First-principles data

[HSE06 on r2SCAN geometries] amorphous InZnO_x (In/Zn = 5/1), O atom (bonded to 3 In and 1 Zn; 2.78 Å from the defect) (the lower in coupling of 2 such) at an O vacancy (charge 0; the missing O was bonded to 3 In; nearest metals In at 1.5 Å, In at 1.9 Å, In at 2.7 Å, In at 2.8 Å and Zn at 2.9 Å) (remark: such values missed their lab check; a learned potential made the glass): ¹⁷O quadrupolar coupling constant C_Q = 1.33 MHz
[optB86b-vdW] MoSSe (S-Mo-Se upward) sliding atop MoSSe (Se-Mo-S upward) from AbA BcB to AbA CaC stacking, -4% in-plane biaxial strain, sites labeled bottom to top, uppercase for anions and lowercase for cations (remark: not checked against measurements; sensitive to the choice of valence shells): interlayer binding energy = 25.71 meV/Å^2, activation energy for interlayer sliding = 14.33 meV per unit cell, sliding energy barrier per unit area = 1.726 meV/Å^2, peak shear stress between the layers = 490 MPa
[r2SCAN ΔSCF on r2SCAN+rVV10 geometries] H/Ru(0001) (1 ML, fcc hollow), C atom (in a molecule with no bond to the surface; bonded to H, O and C) of intact adsorbed benzaldehyde, adsorbed at a surface density of 0.99 × 10¹⁴ per cm² (remark: not checked against measurements; a charge-transfer final state, so the main line may lie higher): core-level C 1s binding-energy shift (relative to C bonded to H, O and C in gaseous benzaldehyde, after adding the adsorbate-free surface's work function) = -2.32 eV, final-state (screening) part of the C 1s shift (relative to C bonded to H, O and C in gaseous benzaldehyde, after adding the adsorbate-free surface's work function) = -2.67 eV
[LC-ωPBE-D3(BJ)/SMD//B3LYP-D4] Si nitride Si-N scission by HF (Si(NH2)2(OH)-NHSiH3 cluster, aqueous phase), explicit solvation by 4 further H2O, 1 mol dm⁻³ etchant, by an associative mechanism (remark: this method missed its lab check): G_rel of the 3rd intermediate (adduct, T = 25 °C, zero at isolated reactants) = -10.4 kJ mol⁻¹, ΔG‡ of TS4 (Si–N bond scission) measured from the separated reactants at 25 °C = 0.8 kJ mol⁻¹, product-complex free energy at 25 °C, referenced to the free reactants = -65.4 kJ mol⁻¹
[harmonic transition-state theory on rev-vdW-DF2] the reaction Ir(cyclo[C(CHCH3)CHCHCHCH])(CO)2* → Ir(CO)2* + cyclo[C(CHCH3)CHCHCHCH]* on Ir(111) (remark: this method missed its lab check on barriers; an adsorbate's ring lies on the surface, and has nearly left its metal): log10(k_f/s⁻¹) at 200 °C = 6.6, log10(k_f/s⁻¹) at 300 °C = 7.7, log10(k_f/s⁻¹) at 400 °C = 8.5
[ωB97M-V//r2SCAN+rVV10] fluorinated rutile SnO2(110), with 9.3 F per nm², reaction Sn* + 4 F* + 2 pyridine(g) → Sn vacancy + SnF4(py)2(g) (py = pyridine) at a top Sn atom (originally bonded to 5 O and 1 F), 1.29 nm² cell (remark: not checked against measurements; sensitive to the slab's thickness): overall reaction energy per atom removed = 3.36 eV
[optB88-vdW//rev-vdW-DF2] CH3C(CH2)NCCHN(a) → CH3C(CH)NCCHN(a) + H(a) on CoSi2(110)-Co/Si (remark: the same calculation in rev-vdW-DF2 missed its lab check): intrinsic activation energy of the surface step, from the adsorbed reactant = 0.36 eV
[r2SCAN+rVV10//rev-vdW-DF2] reaction Ni(CH2CHCH2)Cp(g) + 7/2 AlH3(N(CH3)3)(g) → NiAl3(s) + 1/2 AlCp(g) + 1/2 CpH(g) + 7/2 N(CH3)3(g) + C2H4(g) + 7/2 H2(g) + CH4(g) (remark: this method missed its lab check, putting depositions too far uphill): electronic energy change of the reaction, ΔE = -2.55 eV, ΔG at 200 °C with each gas at 1 bar = -5.80 eV, ΔG at 300 °C with each gas at 1 bar = -6.47 eV, ΔG at 400 °C with each gas at 1 bar = -7.15 eV
[rev-vdW-DF2//r2SCAN+rVV10] GaN(0001) with 3 Cl per 4 outermost Ga atoms, ligand transfer Cl* + Zn(C2H5)2 → C2H5* + ZnCl(C2H5), which hands C2H5 to a top Ga atom (originally bonded to 3 N and 2 Cl), A = 1.05 nm² per surface cell (remark: not checked against measurements; other bonds change too; the polar slab has an unscreened field): reaction energy ΔE = E(separated products) − E(separated reactants) = -0.34 eV, ΔE_des of the gaseous product = 0.07 eV
[DFT (r2SCAN)] 2H-MoS2 [P63/mmc, #194], C-P pair (C_S–P_S), 2H polytype, at the measured lattice, charge -1, C3v symmetry, local vibrational mode: the 2nd highest of 2: harmonic isotopic shift Δν relative to ¹²C on ¹³C labeling of the defect's C atom = -15.4 1/cm
[PBEsol on r2SCAN+rVV10 geometries] (0001)-oriented wurtzite Al0.67Sc0.33N between shorted (110)-oriented molybdenum electrodes, 8 cation planes thick, ordered alloy with zigzag chains of the rarer cation, bcc Mo strained to fit the film, single domain, with Ga in place of all the outermost cations at its top interface, at the bottom electrode (remark: the same calculation in r2SCAN+rVV10 missed its lab check; an interface reacted; includes any change in the interface's bonding): electron barrier change ΔΦ_n upon polarization switching (away from the electrode minus toward it) = -0.52 eV
[r2SCAN+rVV10] single Re atom adsorbed on Co(0001), non-reacted adsorption configuration (remark: this method missed its lab check): binding energy relative to the free atom (positive = bound) = 4.31 eV
[r2SCAN+rVV10] O3* on bixbyite In2O3(111) fluorinated to 10.1 F per nm², adsorbed as the whole molecule, 0.56 per square nanometre (remark: one of several forms of this termination): net Bader charge of the adsorbate = -0.03 e, change in vacuum level on adsorption = -0.23 eV
[DFT (r2SCAN)] 4H-SiC [P63mc], B on Si's site next to Ga on Si's site, 4H polytype, charge -1, C1 symmetry, local vibrational mode: the 2nd highest of 3, in a phonon gap: kinetic energy fraction of the mode localized on a C neighbor at 1.75 Å from the defect B = 0.41, kinetic energy fraction of the mode localized on a C neighbor at 1.76 Å from the defect B = 0.23, proportion of the vibrational mode's kinetic energy localised on the boron of the defect = 0.14
[ωB97M-V/SMD//B3LYP-D4] acid hydrolysis of the In–As bond in the InAs cluster model In(OH)2(H2O)-AsH2 by aqueous H3O⁺, 2 more waters included explicitly, 1 mol dm⁻³ etchant, proceeds by hydrolysis (remark: this method missed its lab check; the change with temperature is unreliable; the metal has fewer neighbors than in many solids, so may react far more easily than its film; the metal may hold too few waters; ωB97M-V's barriers on metals are below measured ones): ΔG‡ at 80 °C (maximum rise in G from the reactants or any prior minimum) = 105.6 kJ mol⁻¹, common logarithm of the transition-state theory (TST) rate per bond per second in 1 molar etchant at 80 °C = -2.8, ΔG‡ at 160 °C (maximum rise in G from the reactants or any prior minimum) = 107.3 kJ mol⁻¹, common logarithm of the transition-state theory (TST) rate per bond per second in 1 molar etchant at 160 °C = 0.0
[DD-r2SCAN] hexagonal La2O3 [P-3m1, #164], Hf-vacancy pair (Hf_La–V_O), lowest-energy configuration for each charge state (remark: not checked against measurements): E(2+/3+) - E_VBM = 4.40 eV, ∂(ε(+3/+2) − E_VBM)/∂P = -27 meV/GPa, pressure derivative of the (+3/+2) level depth below the conduction-band minimum = 30 meV/GPa
[ωB97M-V/C-PCM//B3LYP-D4] aqueous-phase Si-O bond breaking of the silylated oxide or low-k film cluster model Si(CH2CH2CF3)(CH3)2-OSiH3 by H3PO4, 3 additional explicit water molecules, 1 M etchant, direct pathway without adduct formation (remark: this method missed its lab check): ΔG‡ at 25 °C (maximum rise in G from the reactants or any prior minimum) = 111.0 kJ mol⁻¹, common logarithm of the transition-state theory (TST) rate per bond per second in 1 molar etchant at 25 °C = -6.7
[RPBE on r2SCAN geometries] NiSi2 [Fm-3m], Cu migration by the vacancy mechanism, on Si's site, paired with a vacancy of Si (remark: not checked against measurements): E_b(solute–vacancy), with E_b > 0 for attraction = -0.25 eV
[DFT (r2SCAN)] single Ir impurity atom in a borosilicate glass of composition four B to 15 Si, charge state +1, ground-state site in each structural model, averaged over models (remark: the glass is a bond-switching model): net atomic charge of Ir from Bader analysis = 0.60 e, total spin magnetic moment = 0.0 μB
[DD-PBE0 on HSE06 geometries] wurtzite AlN, Ge-H pair (Ge_Al–H_i), charge -1, spin 1/2, about Cs symmetry, nucleus: Ge with 1 H at 1.66 Å and 3 N at 2.01 to 2.10 Å, part of the defect and with the most spin (remark: this charge is never the stable one; the isotropic part lacks core polarization): isotropic component of the germanium-73 hyperfine tensor = -972 MHz, uniaxial part (A∥ − A_iso)/2 of the Ge-73 hyperfine tensor = -4.82 MHz
[rev-vdW-DF2] hydroxylated β-Ga2O3(010), with 5.8 terminal OH and 5.8 bridging OH per nm², band of the antisymmetric Ga-O stretch of OH bonded to two Ga (mixed with the Ga-O stretch of OH bonded to Ga; 8 modes per cell), 1.4 nm² cell (remark: not checked against measurements; less sure, as it couples to atoms that were held): surface-normal component of the infrared intensity per cell = 11 km/mol
[ωB97M-V/SMD//B3LYP-D4] aqueous Si–N bond cleavage in Si(OH)3-NHSi(NH2)3 (Si3N4 cluster model) by H2O with the assistance of H3PO4, explicit solvation by 3 further H2O, 1 mol dm⁻³ etchant, by an associative mechanism (remark: this method missed its lab check; ωB97M-V's Si-N barriers are far below those from measured etch rates): electronic part (gas phase) of the Gibbs activation barrier at 25 °C = 19.3 kJ mol⁻¹, ΔΔG‡_solv (continuum model, 25 °C) = 53.5 kJ mol⁻¹, ZPE part of the Gibbs barrier (25 °C) = -10.5 kJ mol⁻¹, thermal correction to ΔH‡ at 25 °C (ZPE not included) = -1.7 kJ mol⁻¹, −TΔ‡S (25 °C) = 5.2 kJ mol⁻¹
[r2SCAN+rVV10 on rev-vdW-DF2 geometries] bare RuAl(110), ordered monolayer of the sulfonic acid C10H5F17O3S (R-SO3H → RSO3* + ½ H2, R = 1H,1H,2H,2H-perfluorodecyl) (remark: this kind of calculation missed its lab check; r2SCAN+rVV10's magnetism here may be an artefact): most stable coverage by energy per molecule (among 2.28, 2.66 and 3.19) = 3.19 molecules/nm²
[r2SCAN ΔSCF on r2SCAN+rVV10 geometries] clean C54-TiSi2(001) slab, surface Si atom (bonded to 4 Ti and Si, and to Ru of the adsorbate; level with the adsorbate-free surface's top heavy atom) beside intact adsorbed RuCp2, adsorbed at a surface density of 0.64 × 10¹⁴ per cm² (remark: its lab check passed, but had no case like this; the thin slab distorts; the surface is metastable, as it has a lower form; partly dissociated, with a bond stretched by over 18%; a bond of the surface opens): Si 2p3/2 binding energy (referenced to the Fermi level, calibrated to one measured line) = 99.01 eV, Si 2p3/2 relative binding energy (substrate line set to zero) = 0.04 eV, Si 2p3/2 BE shift from the substrate line (initial-state part only) = -0.03 eV, final-state contribution to the Si 2p3/2 core-level shift relative to the substrate peak = 0.07 eV
[r2SCAN on HSE06 geometries] beta-Si3N4 [P63/m], Bi on Si's site, charge -2, spin 1/2, about Cs symmetry, nucleus: Si with 4 N at 1.67 to 1.77 Å, 2.92 Å from the atom with the most spin, mean of 2 alike: net spin within the atom's Voronoi cell = 0.020 electrons
[optB86b-vdW] a parallel bilayer of WS2 sliding from AbA BcB to AbA CaC stacking, under a vertical pressure of 4 GPa, sites lettered from the bottom, anions in capitals (remark: not checked against measurements): peak shear stress between the layers = 1173 MPa
[harmonic transition-state theory on rev-vdW-DF2] reaction Al(CH3)3* → Al(CH3)2* + CH3* on Al-terminated θ-CuAl2(001) precovered with 2.2 Me-amd per nm², 1.83 nm² cell, Me-amd: N,N'-dimethylacetamidinate (remark: this method missed its lab check on clean surfaces' barriers; the layer has a lower arrangement that the search missed): log10(k_f/s⁻¹) at 200 °C = 6.8, log10(k_f/s⁻¹) at 300 °C = 7.6, log10(k_f/s⁻¹) at 400 °C = 8.1, log10 of the reverse rate coefficient in s⁻¹ per surface site at 300 °C, for unit coverages of the reacting species = 5.7, decadic logarithm of the reactive sticking coefficient at 300 °C in the absence of blocking by the layer = -0.6
[RPBE//rev-vdW-DF2] the reaction Al(N(CH3)2)F* → Al(N(CH3)2)* + F* on Al-terminated D023-ZrAl3(110): intrinsic activation energy of the surface step, from the adsorbed reactant = 0.71 eV
[DFT (r2SCAN)] amorphous GaZnO_x (Ga/Zn = 1/2), Ga atom (bonded to 4 O at 1.82 to 1.92 Å) (the higher in coupling of 2 such), quenched sample no. 6, free of defects (remark: such values missed their lab check; a learned potential made the glass): ⁷¹Ga C_Q = 14.8 MHz, EFG asymmetry parameter η = 0.71
[DFT (r2SCAN)] ordered Hf0.5Zr0.5O2 [Pc, #7], La-N pair (La_Hf–N_O), polar orthorhombic phase, Hf and Zr in alternate (001) planes, charge 0, at a 4-fold site of O, C1 symmetry, atom: the defect's N, with 1 O, 2 Zr, 1 Hf and 1 La as neighbours: ω_E (stiffest axis, all other atoms clamped) = 684 1/cm, single-atom vibrational frequency along the axis of intermediate stiffness with all other atoms frozen = 633 1/cm, ν̃_E (softest axis, all other atoms fixed) = 425 1/cm
[ωB97M-V/SMD//B3LYP-D4] H2O2-mediated In-N cleavage of cluster In(NH2)2(NH3)-NHIn(NH2)2(NH3) (modelling InN) in aqueous solution, O-O bond kept, microsolvated by 3 extra waters, 1 mol/L etchant, metal binds the entering ligand first (remark: this method missed its lab check; the metal has fewer neighbors than in many solids, so may react far more easily than its film; the metal may hold too few waters; ωB97M-V's barriers on metals are below measured ones; forms with a further bridge, which can be much lower, were left out): ΔG‡ at 25 °C (maximum rise in G from the reactants or any prior minimum) = 45.4 kJ mol⁻¹, common logarithm of the transition-state theory (TST) rate per bond per second in 1 molar etchant at 25 °C = 4.8
[DFT (r2SCAN)] an As vacancy near the interface of pseudomorphic Al0.25Ga0.75As on GaAs(001), 9.2 Å into the GaAs from interface 1, at a site bonded to 4 Ga (remark: one site in one model; a metastable level in HSE06; the same calculation in HSE06 missed its lab check): defect transition level (+1/0) above E_V of GaAs = 0.48 eV, defect transition level (0/-1) above E_V of GaAs = 0.42 eV